DFT results

ordered Hf0.75Ti0.25P, (11-20) thin film, roughly 7 Å in thickness, outermost P sites occupied by Sb by DFT-HSE06 => N(E) within ~0.2 eV of EF 0.420 states/eV per atom
Mo2S2SeTe, sheet by r2SCAN+SOC (remark: doubtful) => ionization potential 5.18 eV
Ca6NiSb2 (space group #189), (10-10) surface, slab thickness = 21.4 Å by DFT-r2SCAN => N(E) within ~0.2 eV of EF 0.558 states/eV per atom
Cd3Mg2S4Se (space group #160), (11-20) surface, slab thickness = 4.1 Å by HSE12s => computed band gap 3.30 eV